Calculated properties

formula, case, method, remark, ΔE_B(Ru 3d5/2) relative to the substrate line [eV]
pristine RuAl(110), "surface Ru atom (bonded to 6 Al and 4 Ru, and to O and C of the adsorbate; 0.1 Å above the adsorbate-free surface's top heavy atom; one of 2 alike) beside intact adsorbed CoCp(CO)2, adsorption density 1.00 nm⁻²", RPBE ΔSCF on r2SCAN+rVV10 geometries, "its lab check passed, but had no case like this", 0.19